PtRhCo4Ni2Al8 (space group I4/mmm)
functional: DFT-LDA
density of states within about 0.4 eV of the Fermi level: 0.532 states/eV per atom
spin polarisation near the Fermi level: 5.34 %
largest spin moment on one atom: 0.375 μB

C2 Si1 V1 (space group P3m1), B_Si (site 2 of 2), sublattice concentration 1/8
functional: GGA-PBE
remark: doubtful: the average over energy may be far from the value at the Fermi level itself, and can even change the other way
density of states within about 0.4 eV of the Fermi level: 0.424 states/eV per atom

α-tin monoxide (space group P4/nmm), V_O×, supercell size: 32 atoms
functional: DFT-LDA
density of states within about 0.4 eV of the Fermi level: 0.057 states/eV per atom

Ti3Co3SiGe2 (space group P-6)
functional: GGA-PBEsol
density of states within about 0.4 eV of the Fermi level: 0.752 states/eV per atom
largest spin moment on one atom: 0.001 μB

YBCO (YBa2Cu3O7), In substituting for Cu (5-fold site), 16.7% In
functional: GGA-PBEsol
density of states within about 0.4 eV of the Fermi level: 0.204 states/eV per atom

iron nickel phosphide FeNiP (space group P-62m), Fe_Ni×, supercell size: 27 atoms
functional: GGA-PBE
density of states within about 0.4 eV of the Fermi level: 0.709 states/eV per atom
spin polarisation near the Fermi level: -55.04 %
net spin moment of the cell: 13.24 μB
largest spin moment on one atom: 1.698 μB

Si7C6Ge (space group Cm), Al substituting for Si (site 2 of 7), 7.14% Al
functional: GFN1-xTB (tight binding)
density of states within about 0.4 eV of the Fermi level: 0.051 states/eV per atom

Al4 Nb1 Sb4 Sc2 V1 (space group C222)
functional: DFT-LDA
density of states within about 0.4 eV of the Fermi level: 0.554 states/eV per atom